LC-ωPBE-D3(BJ)/SMD//B3LYP-D4 predicts that the aqueous-phase peracetic acid oxidation of the Ge-Sn bond in a Ge(OH)$_3$-SnH$_3$ cluster representing GeSn (3 further explicit waters, etchant at 1 mol/L, multistep oxidation) (remark: this method missed its lab check; B3LYP-D4 and ωB97M-V disagree, so the saddle may be misplaced) has a maximum Gibbs energy rise from the reactants or any minimum to a later transition state at 25 °C of 133.2 kJ/mol and a common logarithm of the transition-state theory (TST) rate per bond per second in 1 molar etchant at 25 °C of -10.5. ωB97X-D3(BJ) gives gaseous Ta(NEt2)3⁺ (doublet, cation of: tris(diethylamido)tantalum) a Hirshfeld charge on Ta of 0.66 e, a Hirshfeld charge on each diethylamido ligand of 0.11 e, an unpaired spin population on tantalum from Hirshfeld analysis of 0.96 and a Hirshfeld spin population on each diethylamido ligand of 0.01. ωB97M(2) with measured sublimation enthalpies gives the reaction Ru(Me-amd)2(CO)2(g) + 4 (CH3)2NNH2(g) → Ru(s) + 4 CH3NCH2(g) + 8 HCN(g) + 2 CO(g) + 11 H2(g) (Me-amd: N,N'-dimethylacetamidinate) (remark: the same calculation in ωB97M-V missed its lab check) a change in enthalpy on reaction, ΔH, at 298 K of 12.24 eV. r2SCAN+rVV10 gives a lone Cu adatom on an Pb-doped Cu(111) surface (1/4 of top-layer sites substituted) (remark: this method missed its lab check on metal adatoms; the added element's arrangement is assumed) an E$_b$ of the adatom relative to the free atom (negative = bound) of -3.198 eV.